First-principles data

Within r2SCAN+D3(BJ)-ATM, a vanadium dopant on a Hf site in hafnon (HfSiO4) (V doping level: 25%) is found to have a M_tot per cell of 1 μB and a maximum site-projected spin moment of 0.980 μB.
A Ge dopant on an Al site in MgAl2O4 spinel (substituted fraction x = 1/16) was studied in MGGAC, where its M_tot per cell equals 0.996 μB and its maximum site-projected spin moment equals 0.374 μB.